DFT results

| Formula | System | Functional | Remark | Donor level (0/+) below Ec [eV] | Acceptor level (-/0) below Ec [eV] | Donor level (0/+) above Ev [eV] | Acceptor level (-/0) above Ev [eV] |
|---|---|---|---|---|---|---|---|
| N occupying the oxygen site in underdense a-InGaZnO4 (ρ = 5.53 g cm⁻³) | O site with Ga–O = 1.85 Å and Zn–O = 1.87, 1.97 Å before defect formation | HISS | a learned potential made the glass; not checked against measurements, and a related check on crystals missed; a single hole may be bound too weakly; one site in one model | 1.45 | 0.15 | 2.11 | 3.41 |